Q: What does PBEsol give for Zn2STe (space group R3m) (under uniaxial strain of -1% in the [0001] direction)?
A: The longitudinal speed of sound in a polycrystal is 4.365 km/s, the transverse speed of sound in a polycrystal is 2.301 km/s and the elastic Debye temperature is 268.1 K.

Q: What does PBEsol give for rock-salt HfN (space group Fm-3m) (+2% uniaxial strain along [001])?
A: The resistivity times mean free path, ρλ (in the basal plane) is 6.440 10⁻¹⁶ Ω m², the resistivity times mean free path, ρλ (along c) is 6.797 10⁻¹⁶ Ω m², the energy relative to the unstrained cell is 7.704 meV/atom and the uniaxial stress, positive in tension is 10.63 GPa.